Calculated properties

At the r2SCAN+rVV10 level, Ag2HgSnTe4 (No. 121) shows a real permittivity ε′ at 633 nm of 7.3 and an imaginary part of the dielectric function at 633 nm of 6.3.
At the r2SCAN meta-GGA level, SrYAu2Ga4 (Amm2) shows a mean atoms-in-molecules (AIM) basin volume for Sr of 17.1 Å^3, a mean atoms-in-molecules (AIM) basin volume for Y of 16.3 Å^3, a mean atoms-in-molecules (AIM) basin volume for Au of 25.9 Å^3 and a mean atoms-in-molecules (AIM) basin volume for Ga of 18.8 Å^3.
At the r2SCAN meta-GGA level, Ca2Au4ZnSi3 (P-4m2) shows an elastic stiffness C11 of 154 GPa, an elastic stiffness C12 of 51.3 GPa, an elastic stiffness C13 of 87.3 GPa, an elastic stiffness C33 of 147 GPa, an elastic stiffness C44 of 31.3 GPa and an elastic stiffness C66 of 22.6 GPa.
According to r2SCAN+rVV10, C13H14Cl2CoN2 (No. 44) has an elastic stiffness C44 of 12.5 GPa, an elastic stiffness C55 of 7.6 GPa and an elastic stiffness C66 of 6.9 GPa.
According to r2SCAN meta-GGA, V3Cr2Au (P4/mmm) has an unscreened plasma frequency of 3.43 eV, a root-mean-square Fermi velocity of 2.76 ×10⁵ m/s, a λ × ρ0 of 14.3 ×10⁻¹⁶ Ω m², a plasma frequency along the direction where it is lowest of 3.06 eV, a largest principal value of ωp of 3.61 eV and a ρλ along the most favorable axis of 13.5 ×10⁻¹⁶ Ω m².
According to r2SCAN+rVV10, CsBiSnTe3 (No. 11) has a calculated direct band gap of 1.04 eV and a calculated band gap including spin-orbit coupling of 0.50 eV.
At the r2SCAN meta-GGA level, V6SnP (No. 200) shows an ε2^inter(0.5 eV) of 68, an ε2^inter(0.75 eV) of 55, an ε2^inter(1 eV) of 51, an ε2^inter(1.25 eV) of 47, an ε2^inter(1.5 eV) of 32 and an ε2^inter(2 eV) of 32.
According to r2SCAN meta-GGA, Ta6W5Al (No. 71) has a Ta–W nearest-neighbor distance of 2.76 Å and a Ta–Al nearest-neighbor distance of 2.82 Å.